DFT results

## methylated amorphous SiO2 (a model of SiOCH), with 2.8 Si-CH3 and 1.4 OH per nm², reaction C3H9Si* + H2 → C3H10Si + H* at a full inhibitor layer of hexamethyldisilazane (bound by SiMe3(NHSiMe3) + H* → SiC3H9* + SiC3H11N; 0.7 per nm²), 1.45 nm² cell, gas at 10 Pa
transition-state theory on HSE06-D3(BJ)//r2SCAN+rVV10 results
remark: r2SCAN+rVV10 missed its lab check on layers' densities and losses; one patch of a glass that a learned potential made; the slab may have a lower form
log10(r_net / s⁻¹) per site at 150 °C, competing reactions neglected: -28.3
log10(r_net / s⁻¹) per site at 250 °C, competing reactions neglected: -22.3
log10(r_net / s⁻¹) per site at 350 °C, competing reactions neglected: -18.3
log10(r_net / s⁻¹) per site at 450 °C, competing reactions neglected: -15.4

## bare W(110) slab, reaction Mo(CO)6 → Mo(CO)5* + CO* at a full inhibitor layer of N,N-dimethylaniline (bound by PhNMe2 → C8H10N* + ½ H2; 2.0 per nm²), cell footprint 1.48 nm², gas pressure set to 10 Pa
transition-state theory on r2SCAN+rVV10 results
remark: not checked against measurements; with estimated vibrations
log10(r_net / s⁻¹) per site at 150 °C, competing reactions neglected: -1.4
log10(r_net / s⁻¹) per site at 250 °C, competing reactions neglected: -1.6
log10(r_net / s⁻¹) per site at 350 °C, competing reactions neglected: -1.7

## amorphous Al2O3 with 7.2 OH/nm², reaction OH* + triazole → C2H2N3* + H2O (triazole = 1,2,4-triazole), cell footprint 1.11 nm², gas pressure set to 10 Pa
transition-state theory on rev-vdW-DF2//r2SCAN+rVV10 results
remark: this method missed its lab check on sticking probabilities; a lower path may exist; includes a surface proton's move; one patch of a glass that a learned potential made; other bonds change too; the slab has a lower form
log10(r_net / s⁻¹) per site at 150 °C, competing reactions neglected: -4.1
log10(r_net / s⁻¹) per site at 250 °C, competing reactions neglected: -0.9
log10(r_net / s⁻¹) per site at 350 °C, competing reactions neglected: -0.6
log10(r_net / s⁻¹) per site at 450 °C, competing reactions neglected: -0.6

## Cu2O(100) with 5.6 bridging OH/nm² (model of native copper oxide), reaction [C4H9O3P]H* + Ru(EtCp)2 → [C4H9O3P]Ru(EtCp)* + EtCpH (Ru(EtCp)2 = bis(ethylcyclopentadienyl)ruthenium) at a full inhibitor layer of butylphosphonic acid (bound by BuPO3H2 + OH* → PC4H10O3* + H2O; 5.6 per nm²), cell footprint 1.43 nm², gas pressure set to 10 Pa
transition-state theory on HSE06-D3(BJ)//r2SCAN+rVV10 results
remark: not checked against measurements; a surface atom is drawn up, over an unknown barrier; crowded by its periodic images; from a constrained structure, not a true saddle; the final products' energy is unknown; with estimated vibrations
log10(r_net / s⁻¹) per site at 150 °C, competing reactions neglected: -96.8
log10(r_net / s⁻¹) per site at 250 °C, competing reactions neglected: -78.4
log10(r_net / s⁻¹) per site at 350 °C, competing reactions neglected: -65.8

## amorphous TiO2 with 4.1 OH/nm², reaction O-H* + Ti(NMe2)4 → O-Ti(NMe2)3* + HNMe2 (Ti(NMe2)4 = tetrakis(dimethylamido)titanium), cell footprint 1.46 nm², gas pressure set to 10 Pa
transition-state theory on r2SCAN+rVV10 results
remark: this method missed its lab check on sticking probabilities; an upper limit; no saddle was found; one patch of a glass that a learned potential made
log10(r_net / s⁻¹) per site at 150 °C, competing reactions neglected: 4.2
log10(r_net / s⁻¹) per site at 250 °C, competing reactions neglected: 4.2
log10(r_net / s⁻¹) per site at 350 °C, competing reactions neglected: 4.1
log10(r_net / s⁻¹) per site at 450 °C, competing reactions neglected: 4.1

## Si0.5Ge0.5(100), with OH on each dimer's Si and H on its Ge, on alternate sides of the row, reaction OH* + BuSH → SBu* + H2O (BuSH = butanethiol), 1.22 nm² cell, gas at 10 Pa
transition-state theory on rev-vdW-DF2//r2SCAN+rVV10 results
remark: this method missed its lab check on sticking probabilities; one random arrangement of the alloy; with estimated vibrations
log10(r_net / s⁻¹) per site at 150 °C, competing reactions neglected: -10.0
log10(r_net / s⁻¹) per site at 250 °C, competing reactions neglected: -8.4
log10(r_net / s⁻¹) per site at 350 °C, competing reactions neglected: -7.2
log10(r_net / s⁻¹) per site at 450 °C, competing reactions neglected: -6.4

## bare Cu(111) slab, reaction [C4H9S]* + Ru(EtCp)2 → EtCp* + [C4H9S]Ru(EtCp) (Ru(EtCp)2 = bis(ethylcyclopentadienyl)ruthenium) at a full inhibitor layer of butanethiol (bound by BuSH → C4H9S* + ½ H2; 6.1 per nm²), cell footprint 1.48 nm², gas pressure set to 10 Pa
transition-state theory on rev-vdW-DF2//r2SCAN+rVV10 results
remark: not checked against measurements; a surface atom is drawn up, over an unknown barrier; an inhibitor lifts off the surface, over an unknown barrier; from a constrained structure, not a true saddle; includes a rearrangement of the surface; the final products' energy is unknown; the top may be a constrained point on the way into the layer; with estimated vibrations
log10(r_net / s⁻¹) per site at 150 °C, competing reactions neglected: -42.6
log10(r_net / s⁻¹) per site at 250 °C, competing reactions neglected: -34.6
log10(r_net / s⁻¹) per site at 350 °C, competing reactions neglected: -29.1

## amorphous HfO2 with 6.7 OH per nm², reaction O-H* + Ru(tmm)(CO)3 → O-Ru(CO)3(tmm·H)* (Ru(tmm)(CO)3 = tricarbonyl(trimethylenemethane)ruthenium) at a full inhibitor layer of bis(dimethylamino)dimethylsilane (bound by SiMe2(NMe2)2 + H* → SiC4H12N* + C2H7N; 1.7 per nm²), less one molecule per cell,, 1.19 nm² cell, gas at 10 Pa
transition-state theory on HSE06-D3(BJ)//r2SCAN+rVV10 results
remark: not checked against measurements; one patch of a glass that a learned potential made; the product can fall back, so it assumes a further step that takes 1 s; with estimated vibrations
log10(r_net / s⁻¹) per site at 150 °C, competing reactions neglected: -9.8
log10(r_net / s⁻¹) per site at 250 °C, competing reactions neglected: -10.6
log10(r_net / s⁻¹) per site at 350 °C, competing reactions neglected: -11.2

## bare Ru(0001) slab, reaction Ru(dmbd)(CO)3 → C9H9O3Ru* + H* (by C-H scission; Ru(dmbd)(CO)3 = tricarbonyl(2,3-dimethylbutadiene)ruthenium) at a full inhibitor layer of butanethiol (bound by BuSH → C4H9S* + ½ H2; 5.7 per nm²), cell footprint 1.57 nm², gas pressure set to 10 Pa
transition-state theory on rev-vdW-DF2//r2SCAN+rVV10 results
remark: not checked against measurements; a structure isn't fully relaxed; from a constrained structure, not a true saddle; the final products' energy is unknown; with estimated vibrations
log10(r_net / s⁻¹) per site at 150 °C, competing reactions neglected: -82.6
log10(r_net / s⁻¹) per site at 250 °C, competing reactions neglected: -67.4
log10(r_net / s⁻¹) per site at 350 °C, competing reactions neglected: -57.0

## hydroxylated monoclinic ZrO2(-111), with 4.5 bridging OH per nm², reaction O-H* + Ru(EtCp)(NC4H4) → O-Ru(EtCp)* + pyrrole (Ru(EtCp)(NC4H4) = (ethylcyclopentadienyl)(pyrrolyl)ruthenium), 1.33 nm² cell, gas at 10 Pa
transition-state theory on ωB97M-V//r2SCAN+rVV10 results
remark: r2SCAN+rVV10 missed its lab check on sticking probabilities; a higher saddle may lie on the way; a lower path may exist
log10(r_net / s⁻¹) per site at 150 °C, competing reactions neglected: -8.3
log10(r_net / s⁻¹) per site at 250 °C, competing reactions neglected: -4.1
log10(r_net / s⁻¹) per site at 350 °C, competing reactions neglected: -2.2
log10(r_net / s⁻¹) per site at 450 °C, competing reactions neglected: -1.9

## a-Si3N4 slab terminated by NH2 (4.3 nm⁻²) and NH (4.3 nm⁻²), reaction N-H* + HfCp2Cl2 → N-Hf(C5H5)2Cl* + HCl (HfCp2Cl2 = dichlorobis(cyclopentadienyl)hafnium) at a full inhibitor layer of acetylacetone (enol) (bound by Hacac + NH2* → C5H7O2* + NH3; 3.4 per nm²), less one molecule per cell,, cell footprint 1.16 nm², gas pressure set to 10 Pa
transition-state theory on rev-vdW-DF2//r2SCAN+rVV10 results
remark: not checked against measurements; from a constrained structure, not a true saddle; its edge-sharing tetrahedra may be unusually reactive; one patch of a glass that a learned potential made; the products lie above the transition state; the slab has a lower form; with estimated vibrations
log10(r_net / s⁻¹) per site at 150 °C, competing reactions neglected: -25.4
log10(r_net / s⁻¹) per site at 250 °C, competing reactions neglected: -21.0
log10(r_net / s⁻¹) per site at 350 °C, competing reactions neglected: -18.0

## bare Pt(111) slab, reaction Hacac → C5H7O2* + H* (by C-H scission, with further changes of bonds; Hacac = acetylacetone (enol)), cell footprint 1.07 nm², gas pressure set to 10 Pa
transition-state theory on optB88-vdW//r2SCAN+rVV10 results
remark: r2SCAN+rVV10 missed its lab check on sticking probabilities; assumes that the H is carried off; its electronic state is in doubt; other bonds change too; with estimated vibrations
log10(r_net / s⁻¹) per site at 150 °C, competing reactions neglected: 2.9
log10(r_net / s⁻¹) per site at 250 °C, competing reactions neglected: 2.1
log10(r_net / s⁻¹) per site at 350 °C, competing reactions neglected: 1.5
log10(r_net / s⁻¹) per site at 450 °C, competing reactions neglected: 1.2